{"formula": "AsOY", "sg": "P4/nmm", "xc": "r2SCAN+rVV10", "bulk modulus [GPa]": 119}
{"formula": "C₃Cr₂V₂", "sg": "C2/m", "xc": "DFT (r2SCAN)", "bulk modulus [GPa]": 200}